DFT results

rhombohedral InSbS$_2$ (R3m, no. 160), biaxially strained by +1.5% in the (0001) plane | r2SCAN+rVV10 | lattice parameter along the a axis 3.959 Å | cell parameter along the c axis 22.93 Å | ρ$_{calc}$ 4.811 g cm⁻³ | mean nearest-neighbour (NN) spacing 2.787 Å | distance from antimony to the closest atom in its first coordination shell 2.692 Å | maximum distance from Sb to its first-shell neighbors 2.872 Å
monoclinic ordered Y$_3$Sc$_{0.5}$In$_{0.5}$N$_4$ (P2/m, no. 10) | PBEsol | volume per atom 14 Å³/atom
orthorhombic silver palladium oxide (Ag$_2$PdO$_2$) (Immm, no. 71), biaxially strained by -1% in the (010) plane | HSE06 | calculated lowest direct bandgap 2.204 eV
trigonal barium silver aluminum fluoride (BaAgAlF$_6$) (P312, no. 149), P = 6 GPa | HSEsol | calculated energy band gap 4.9 eV
rhombohedral ordered SnS$_{1.5}$Se$_{0.25}$Te$_{0.25}$ (R3m, no. 160) | PBEsol | formation energy -0.4 eV per atom
trigonal magnesium mercury beryllium sulfide (MgHgBeS$_3$) (P3m1, no. 156) | PBEsol | bulk modulus 65 GPa
triclinic C$_6$H$_6$AlIO$_2$ (P-1, no. 2), P = 1 GPa | HSE06+D3 (remark: doubtful) | directionally averaged hole effective mass (harmonic mean) 2.797 m_0
rhombohedral calcium iridium bismuth oxide (Ca$_2$IrBiO$_6$) (R-3, no. 148) | PBEsol (remark: without LO-TO splitting) | highest Γ-point phonon frequency 611 cm-1